| Compound | Space group | System | Functional | Remark | Mean atomic volume [Å³ per atom] |
|---|---|---|---|---|---|
| Cs2Cu2ZrTe4 | C222 | - | DFT-r2SCAN | - | 34.6 |
| Y2Pd3ZnSi4 | P-4m2 | under biaxial strain of -2% in the (001) plane | DFT-r2SCAN | - | 16.9 |
| NdPd2Sn2 | I4/mmm | - | MACE-MPA-0 (machine-learned potential) | - | 23.1 |
| CsTaI3 | P63/mmc | - | DFT-PBEsol | - | 36.7 |
| PtLi8 | I4/mmm | - | BEEF-vdW | - | 16.8 |
| Bi3S4 | C2/m | - | vdW-DF-cx | - | 25.5 |
| Cs3RbIr2Cl2Br10 | Pmm2 | pressure: 2 GPa | DFT-r2SCAN | - | 29.7 |
| Mg4MnPd5 | P4/mmm | - | DFT-PBEsol | not the ground state | 15.3 |
| SnSb2O6 | C2/c | under biaxial strain of -2.4% in the (001) plane | DFT-r2SCAN | - | 12.4 |
| Sn3S2Te | P-3m1 | - | optPBE-vdW | - | 28.0 |
| PbZn5Se4Te2 | P3m1 | - | DFT-r2SCAN | - | 27.0 |
| WFeB2 | Pnma | +1% strain applied along the [001] axis | DFT-PBEsol | - | 9.1 |